Calculated properties

Formula; System; Functional; Remark; Stable charge with the Fermi level at the VBM of β-Ga2O3 [e]; Stable charge with the Fermi level at the CBM of β-Ga2O3 [e]
N on O's site near the interface of amorphous Al2O3 on β-Ga2O3(-201); 5.9 Å into the β-Ga2O3 from interface 1; HSE06; "one site in one model; shallow levels aren't counted"; 1; -1